Calculated properties

With transition-state theory on r2SCAN+rVV10, we obtain for the reaction O-Co(iPr-amd)* + NH3 → O-Co(NH2)* + HiPr-amd (co-reactant's ligand exchange; following O-H* + Co(iPr-amd)2 → O-Co(iPr-amd)* + HiPr-amd; the grafted Co is bonded to one O and one OH of the surface; iPr-amd = N,N'-diisopropylacetamidinato) on α-cristobalite SiO2(101) with 4.9 single silanols per nm² (1.63 nm² cell) (remark: this method missed its lab check on barriers; a barrierless path may exist; the products lie above the transition state; the reference surface isn't in its lowest form; the reference surface relaxed to a lower form) a log10 of the rate in s⁻¹ per unoccupied site for gas-phase reactant at 1 Torr crossing the barrier at 300 °C of 4.9, a log10 of the rate in s⁻¹ per unoccupied site for gas-phase reactant at 1 Torr crossing the barrier at 400 °C of 4.5, a log10[k(100 °C)/s⁻¹], starting from the adsorbed state of 4.9, a log10[k(200 °C)/s⁻¹], starting from the adsorbed state of 6.5, a log10[k(300 °C)/s⁻¹], starting from the adsorbed state of 7.6 and a log10[k(400 °C)/s⁻¹], starting from the adsorbed state of 8.3. With optB88-vdW//rev-vdW-DF2, we obtain for SiH(CH₃)₃ on Mo(110) with 2.9 preadsorbed (CH₃)₃CN per nm² (1.75 nm² cell) (remark: the same calculation in rev-vdW-DF2 missed its lab check on clean surfaces) an adsorption energy (negative values indicate binding) of -0.54 eV. With r2SCAN, we obtain for La-substituted polar orthorhombic ZrO₂ with La on 6.25% of cation sites, having compensating vacancies on 1.56% and uncompensated vacancies on 3.12% of its O sites (stress-free, one quasi-random Zr30La2O61 cell, uniform polarization reversal with the polar and spacer layers swapping roles) (remark: not checked against measurements; an electronic state is unsure) a relative energy of the reversed state (initial state = 0, dopants not redistributed) of 25.6 meV per formula unit. With r2SCAN, we obtain for vacancy on the O sublattice at a threading edge dislocation (Burgers vector a) of zinc monoxide in P6₃mc, #186 (Burgers vector 1/3⟨11-20⟩, line along [0001], glide plane (1-100), core structure: 8 ring, one defect per 10.4 Å of line) (remark: this method missed its lab check in Si) a segregation energy to the dislocation for charge state +2, sign chosen so that positive means attraction of 1.93 eV and a segregation energy to the dislocation for charge state 0, sign chosen so that positive means attraction of 1.36 eV. Calculations on a S-for-O substitution in β-gallium sesquioxide (charge +2, at a 3-fold site of O, C1 symmetry) with r2SCAN yield a S-O bond distance at the defect site of 1.693 angstrom and a net spin magnetic moment of 0 Bohr magnetons. Calculations on partially Br-exchanged AlN(101̄0) (2.2 OH per nm² replaced by Br), originally with one OH on each top Al and one H on each top N (0.93 nm² cell) with r2SCAN+rVV10 (remark: the starting surface has a lower form) yield an initial mean Bader charge of surface Al later bonded to 1 added Br of 2.52 e, a ⟨q_Bader⟩ after modification, surface Al coordinated by 1 added Br of 2.48 e, an avg. Al-N back bond length, surface before modification, intact bonds, surface Al with 1 added Br of 1.893 angstrom and a mean bond distance from surface Al carrying 1 added Br to its back-bonded N neighbours, intact bonds, after modification of 1.882 angstrom. With r2SCAN+rVV10, we obtain for a 180° domain wall lying on (101̄0) in R3c LiNbO₃ (the X wall, at +3% biaxial strain across the polar axis) (remark: not checked against measurements; the cell's two walls differ) an electric field at which the barrier to whole-wall motion vanishes at 0 K of 2.0 MV/cm. With HSE06, we obtain for interstitial Zr in α-quartz germanium(IV) oxide (in the lowest form on its migration path) (remark: a rival form or path lies close; not checked against measurements) a trace of the relaxation volume tensor for q = +4, E_F at the VBM of -16.5 Å³ and a charge-state +4 relaxation volume, Fermi level pinned to the conduction band edge of 19.4 Å³. Calculations on OH* on Al/Cu-terminated θ-CuAl₂(101) (1.41 nm² cell) with rev-vdW-DF2 (remark: not checked against measurements) yield an integral formation energy per adsorbate at 0.7 nm⁻², H₂O(g)/H₂(g) references of -1.19 eV. Calculations on ZrN(100), initially unterminated, after 2.4 N/nm² were exchanged for 3 F each (0.84 nm² cell) with rev-vdW-DF2//r2SCAN+rVV10 yield a work function of 5.06 eV and a change in surface work function compared with the surface before modification of 2.33 eV. Calculations on Mg-substituted polar orthorhombic HfO₂ with Mg on 3.12% of cation sites, having compensating vacancies on 1.56% and uncompensated vacancies on 1.56% of its O sites (stress-free, one quasi-random Hf31MgO62 cell, single domain, axis 1 the long one and 3 along the polarization as counted from fluorite) with r2SCAN+rVV10 (remark: not checked against measurements) yield a piezoelectric tensor element e33 of -1.34 C/m2, a piezoelectric tensor element e31 of -1.33 C/m2, a piezoelectric tensor element e32 of -1.32 C/m2, a piezoelectric tensor element e15 of -0.21 C/m2 and a piezoelectric tensor element e24 of 0.65 C/m2. With PBEsol, we obtain for Ti_4 cluster on monolayer MoTe₂ (lowest form found, unreacted with the surface) (remark: the same calculation in r2SCAN+rVV10 missed its lab check; rests on an intact structure that is metastable against reacting with the surface) a per-atom dissociation energy of the supported cluster into isolated adatoms of 1.28 eV, a single-atom removal energy, referenced to an isolated adatom on the surface of 1.18 eV, a formation energy per metal atom (reference: bulk metal) of 2.17 eV, an E_b/n relative to isolated gas-phase atoms (positive = bound) of 3.65 eV and a binding energy relative to separate adsorbed clusters of 2 and 2 atoms (positive if bound) of 2.85 eV. With r2SCAN, we obtain for an O atom (bonded to 2 In and 2 Zn; 3.83 Å from the defect) at interstitial H (charge +1; as a hydroxyl; nearest metals Zn at 2.2 Å, Zn at 2.4 Å, Zn at 2.4 Å, Zn at 2.7 Å and In at 2.7 Å) in amorphous In-Zn-O with In:Zn = 1:5 (remark: not checked against measurements; a learned potential made the glass; includes a lasting rearrangement of the glass; without the cell's charged background, about 0.2 eV higher per unit of positive charge; with the core hole its sign may differ) an initial-state O 1s core-level binding energy shift relative to the O average in the defect-free film of 0.02 eV and a ΔE_B(O 1s, initial state) with respect to the same site in the defect-free cell of 0.43 eV. With HSE06 on r2SCAN geometries, we obtain for an O atom (bonded to 2 Ga at 1.82 Å) in amorphous In-Ga oxide (In:Ga = 1:5) (defect-free, quenched sample 4) (remark: such values missed their lab check; a learned potential made the glass) an electric quadrupole coupling constant C_Q of the O-17 nucleus of -6.63 MHz. With DD-r2SCAN, we obtain for a S-for-O substitution in ordered Hf₀.₅Zr₀.₅O₂ in Pc, #7 (on the O site with 1 Hf + 2 Zr neighbours at a mean 2.11 Å, net spin 0 μB at charge 0 and 1 μB at charge -1, in a metastable form at charge 0) (remark: such values missed their lab check) a Franck-Condon photoionization energy for electron release from charge -1 of 1.56 eV. With r2SCAN+rVV10, we obtain for the reaction Si-O + H2 → Si-H + H-O of one molecule with one Si-O bond in non-crystalline Hf₂Si₂O₅N₂ (at one 1.63 Å bond picked for a low product, with the attacked Si bonded to 1 O and 3 N, and the leaving O to 1 Si and 2 Hf at angles of 123° and 126° to the bond, at the transition state) (remark: a learned potential made the glass; the highest of 2 saddles; a higher saddle may lie on the way) a wavenumber of the imaginary mode with the remaining glass immobilised of 401 cm-1, a Si···O separation of the attacked centre and the leaving atom of 2.69 angstrom, an interatomic distance from the attacked Si center to the attacking H of the reacting molecule of 1.48 angstrom, a distance between the molecule's attacking and transferred hydrogen atoms of 2.05 angstrom and a distance between the leaving O and the transferred H of 0.96 angstrom. With r2SCAN+rVV10, we obtain for the reaction SiCl3* → SiCl2* + Cl* (further dissociation; following Si2Cl6 → SiCl3* + SiCl3*; the grafted Si is bonded to one O of the surface; SiCl3 = trichlorosilyl) on bare m-HfO₂(1̄11) (1.31 nm² cell) a zero-point vibrational energy correction to the barrier height of -0.01 eV and a zero-point correction to ΔE_rxn of 0.03 eV. With PBEsol, we obtain for the band of the Ru-C stretch of CH bonded to two C and Ru (mixed with the skeletal bend at CH bonded to two C and Ru; one mode per cell) at the reacting site after the step C5H5* → C5H4* + H* (earlier: Cp is adsorbed alone) on pristine Ru(0001) (1.0 nm² cell) (remark: not checked against measurements; the product may have lower forms) an infrared band strength per cell for out-of-plane polarisation of 0.0 km/mol. With r2SCAN-D4//ωB97X-D3(BJ), we obtain for the gas-phase dissociative ionization e⁻ + InCl2(iPr-amd) → InCl(iPr-amd) + Cl⁺ + 2 e⁻ (iPr-amd: N,N'-diisopropylacetamidinato) (remark: not checked against measurements) a 0 K thermochemical threshold energy of 17.04 eV. Calculations on Al(N(CH3)2)I adsorbed on Al-terminated D023-ZrAl3(110) with rev-vdW-DF2 (remark: this method missed its lab check) yield an E_form (ref. Al(s), CH₄(g), NH₃(g), HI(g), H₂(g)) of -1.45 eV. With rev-vdW-DF2, we obtain for AlCl₃ adsorbate on the Al/Ni-terminated NiAl(110) surface carrying 3.0 C2H5C5H4 per nm² (1.64 nm² cell) a maximum Al-Cl bond length within the adsorbate of 2.17 angstrom. Calculations on the Ti–N complex (Ti_Si–Nᵢ) in 4H-carborundum (4H polytype, charge +2, spin 1/2, on the quasi-cubic site of Si, about Cs symmetry, nucleus: C with 3 Si at 1.85 to 1.87 Å and 1 Ti at 1.96 Å, 2.71 Å from the atom with the most spin, mean of 2 alike) with r2SCAN on HSE06 geometries (remark: in a test radical the isotropic part was over 25% off the all-electron value) yield an isotropic ¹³C hyperfine coupling constant of 13.0 MHz and a ¹³C anisotropic hyperfine parameter b (A∥ = a + 2b) of 4.02 MHz. With PBEsol (partly with r2SCAN force constants) + T-matrix and Boltzmann transport, we obtain for a Be-for-In substitution in bixbyite diindium trioxide (C2-symmetric In site, charge +3, Be relaxed off the site, no free-carrier scattering) (remark: the same calculation in r2SCAN missed its lab check on dopants that give free carriers; the defect's scattering is probably a little low) a defect concentration n_d that lowers κ_L by 10% at room temperature of 2.8e+19 cm⁻³ and a defect concentration n_d that lowers κ_L by 50% at room temperature of 4.9e+20 cm⁻³. Calculations on a Ga atom (with a share of the trapped electrons; neighbours O at 1.85, 1.88 and 1.98 Å; nearest metal In at 2.88 Å; 1.82 Å from the defect) at an O vacancy (charge 0; the missing O was bonded to 1 In and 2 Ga; nearest metals In at 1.7 Å, Ga at 1.8 Å, Ga at 2.6 Å, Ga at 3.1 Å and In at 3.8 Å) in amorphous oxide with a metal composition of In:Ga:Zn = 3:2:1 with r2SCAN (remark: not checked against measurements; a learned potential made the glass; with the core hole its sign may differ) yield an initial-state Ga 1s core-level binding energy shift relative to the Ga average in the defect-free film of 0.15 eV and a ΔE_B(Ga 1s, initial state) with respect to the same site in the defect-free cell of -0.15 eV. With DD-PBE0 on HSE06 geometries, we obtain for a Cr-for-Mg substitution in magnesium monoxide (charge +1, spin 3/2, about Oh symmetry, nucleus: Cr with 6 O at 2.02 Å, part of the defect and with the most spin) (remark: transition-metal guests' couplings missed their lab check; the orbital term is left out, and may be large) a ⁵³Cr isotropic hyperfine parameter a of 31.1 MHz and a ⁵³Cr dipolar hyperfine coupling A_dip (A∥ = A_iso + 2A_dip) of 0.00 MHz. Calculations on the [11̄0]-oriented step edge on the (110) face of iridium in Fm3̄m, #225 (unreconstructed, one layer high) with RPBE on rescaled PBEsol geometries (remark: the same calculation in r2SCAN+rVV10 missed its lab check; not converged with the slab's thickness or the k-mesh; the unreconstructed terrace may be unstable against steps) yield a line energy of an isolated step (extrapolated from terraces 5.8 to 13.4 Å wide) of -48.9 meV/Å. Calculations on the Ag–P complex (Ag_Cd–P_Te) in cadmium(II) telluride (charge -1, C3v symmetry, local vibrational mode: the highest of 2, 2-fold degenerate) with HSE06 at r2SCAN's lattice yield a harmonic frequency calculated in the 64-atom host supercell with one k-point of 289 cm-1. Calculations on the gas-phase abstraction Rh(EtCp)(CO)2 + O → Rh(cyclo[C(CH2CH2)CHCHCHCH])(CO)2 + OH with transition-state theory with Eckart tunneling on PW6B95-D3(BJ)//ωB97X-D3(BJ) (remark: not checked against measurements; overstated, as the saddle lies below the reactants) yield a decadic logarithm of the reaction rate constant in cm³ per molecule per second at 100 °C in the high-pressure limit of -9.3, a decadic logarithm of the reaction rate constant in cm³ per molecule per second at 200 °C in the high-pressure limit of -9.6, a decadic logarithm of the reaction rate constant in cm³ per molecule per second at 300 °C in the high-pressure limit of -9.9 and a decadic logarithm of the reaction rate constant in cm³ per molecule per second at 400 °C in the high-pressure limit of -10.2. With ωB97X-D3(BJ), we obtain for the transition state of the gas-phase ligand exchange Ru(MeCp)2 + AlCl3 → Ru(MeCp)Cl + Al(MeCp)Cl2 (singlet path, step 1 of 2) a Ru-C bond length (bond that breaks during the reaction) of 2.14 angstrom, a Mayer bond order of the reaction's scissile Ru–C bond of 1.69, an Al-Cl bond length (bond that breaks during the reaction) of 2.16 angstrom, a Mayer bond order of the reaction's scissile Al–Cl bond of 0.89, a Ru-Cl internuclear distance for the bond formed in going from reactants to products of 2.87 angstrom and a Ru–Cl Mayer BO (bond made in the reaction) of 0.23. With HSE06//r2SCAN+rVV10, we obtain for an isolated Pt adatom on Cl-passivated Si(111) with one Cl per top-layer Si atom (remark: the same calculation in r2SCAN+rVV10 missed its lab check on barriers; the adatom is metastable, as it's lower once it enters or rearranges the surface; it may sink or react before it hops; it lies within the top layers, so is no ordinary adatom; the saddle lies beneath the surface) a surface migration energy by the hopping mechanism, easiest direction of 0.440 eV. Calculations on the Si–vacancy complex (Si_Ge–Vac_Ge) in germanium (net spin 2 μB at charge -2 and 1 μB at charge -3) with HISS (remark: the spin is unsure; the pair isn't bound at some charges; such values missed their lab check) yield a free-to-bound emission linewidth at 0 K (electron capture in charge state -2) of 0.10 eV and a PL FWHM (0 K, hole capture, initial charge -3) of 0.05 eV. Calculations on a C atom (in CH3; bonded to 3 H, and to 2 Cu of the surface; one of 2 alike) of reacted InMe3 (split into CH3In (on Cu) and 2 × CH3 (on Cu)) on bare Cu(100) surface (coverage 0.99 per nm²) with r2SCAN ΔSCF on r2SCAN+rVV10 geometries (remark: not checked against measurements; other products may be lower) yield an E_B(C 1s) + Φ(adsorbate-free surface) − E_B(C 1s, C bonded to 3 H and In in gas-phase InMe3) of -1.30 eV, an initial-state part of the C 1s shift (relative to C bonded to 3 H and In in gaseous InMe3, after adding the adsorbate-free surface's work function) of 1.46 eV and a final-state (screening) part of the C 1s shift (relative to C bonded to 3 H and In in gaseous InMe3, after adding the adsorbate-free surface's work function) of -2.76 eV.